Simulation summary

crystal  space group  functional  result  measured
MgSiO₃  Ibam  GGA-PBEsol  ε_s 4.7  MgSiO3 (enstatite, Pbca): static permittivity = 8.23
PbPtS₂Se₂  Imm2  PET-OMat-S (machine-learned potential)  volume per atom 26.5 Å3/atom  -